First-principles data

1. CuWSe2 (P63mc, no. 186): PET-OMat-S (machine-learned potential) energy of formation 0.02 eV/atom
2. ordered Hf0.5Zr0.5Zn (P4mm, no. 99): vdW-DF3-opt2 energy of formation -0.17 eV/atom